First-principles data

Q: What does LDA give for perovskite (SrTiO3)_8 containing 1 Sr-site Ba and 1 Ti-site Hf (one quasi-random cell, stress-free, space group R3, pseudocubic axes a ≤ b ≤ c, single domain at 0 K and fixed strain) (remark: the same calculation in r2SCAN+rVV10 missed its lab check; seems to include a switch that may be irreversible; the cell is polar, so this may be a frozen ferroelectric's response; omits the quantum motion that keeps real SrTiO3 non-polar)?
A: The c-axis relative permittivity between −1 and +1 MV/cm is 206, the ΔPc at 1 MV/cm (E ∥ c, stiffer sense) is 7.00 μC cm⁻², the energy-storage density W at E = 1 MV/cm (E ∥ c, stiffer polarity) is 3.11 J/cm³, the field-induced polarisation along c at 1 MV/cm, softer sense is 29.24 μC cm⁻² and the Wst at 1 MV/cm (field along the softer of ±c) is 8.68 J/cm³.

Task: estimate the PBEsol result for W-substituted anatase TiO2 with 2 of the Ti atoms replaced and 1 removed in every 16 formula units (lowest-energy configuration found, relaxed to zero stress, space group C2, parent anatase axes with a ≤ b, single domain at 0 K and constant strain) (remark: the same calculation in r2SCAN+rVV10 missed its lab check).
Answer: differential permittivity along b averaged over fields from −1 to +1 MV/cm 62.2, P(1 MV/cm) − P(0) along b 5.42 μC cm⁻² and b-axis energy storage density (ESD) at 1 MV/cm 2.67 J/cm³

Q: What does PBEsol give for the anatase polymorph of TiO2 with 1 La and 1 Sb incorporated substitutionally at Ti sites for every 16 formula units (lowest-energy configuration found, relaxed to zero stress, space group P1, parent anatase axes with a ≤ b, single domain at 0 K and constant strain) (remark: the same calculation in r2SCAN+rVV10 missed its lab check; functionals give different space groups; seems to include a switch that may be irreversible; the cell is polar, so this may be a frozen ferroelectric's response)?
A: The differential permittivity along b averaged over fields from −1 to +1 MV/cm is 81.3, the polarisation response to a 1 MV/cm field along b, in the less polarisable sense is 5.16 μC cm⁻², the energy storage density at 1 MV/cm along b, in the stiffer direction is 2.55 J/cm³, the induced dipole moment per unit volume at 1 MV/cm along the dielectrically softer sense of b is 9.06 μC cm⁻² and the energy storage density at 1 MV/cm along b, in the softer direction is 2.95 J/cm³.

Task: estimate the r2SCAN+rVV10 with PBEsol's Born charges and ε∞ result for the perovskite polymorph of GdScO3 ((110)-oriented film under -2% biaxial strain, Pnma phase, pseudocubic axes with a ≤ b, single domain, constant strain, T = 0 K) (remark: not checked against measurements).
Answer: through-thickness large-signal dielectric constant κ for a ±1 MV/cm field swing 21.8, change in out-of-plane polarization from 0 to 1 MV/cm 1.84 μC cm⁻² and volumetric energy storage density (ESD) at 1 MV/cm applied across the film thickness 0.91 J/cm³

Q: What does LDA give for the RP-type layered perovskite Ca4Hf3O10 (film with +2% biaxial strain in the (001) plane, P21/c symmetry, ideal Ruddlesden-Popper frame with a ≤ b, single-domain state at constant strain and 0 K) (remark: not checked against measurements; the Ruddlesden-Popper cell can't hold tilts that may lower it)?
A: The through-thickness large-signal dielectric constant κ for a ±1 MV/cm field swing is 20.6, the change in out-of-plane polarization from 0 to 1 MV/cm is 1.74 μC cm⁻² and the volumetric energy storage density (ESD) at 1 MV/cm applied across the film thickness is 0.87 J/cm³.

Q: What does r2SCAN+rVV10 with PBEsol's Born charges and ε∞ give for perovskite SrHfO3:Bi,Na (1 Bi_Sr + 1 Na_Sr per 8 f.u.) (stress-free P1 cell, most stable ordering found, pseudocubic frame with a ≤ b ≤ c, single-domain state at 0 K, strain held fixed) (remark: not checked against measurements; functionals give different space groups; the cell is polar, so this may be a frozen ferroelectric's response)?
A: The c-axis relative permittivity between −1 and +1 MV/cm is 42.4, the ΔPc at 1 MV/cm (E ∥ c, stiffer sense) is 2.96 μC cm⁻² and the energy-storage density W at E = 1 MV/cm (E ∥ c, stiffer polarity) is 1.46 J/cm³.